First-principles data

Within r²SCAN, the (21-34) surface of Sc7AlO12 (space group R-3, #148) is found to have a r²SCAN adsorption energy E_ads of molecularly adsorbed H2 of -0.15 eV.
The (11-1) surface of TaMoO4 (space group P2/c, #13) was studied in r²SCAN, where its r²SCAN adsorption energy E_ads of molecularly adsorbed H2 equals -0.43 eV.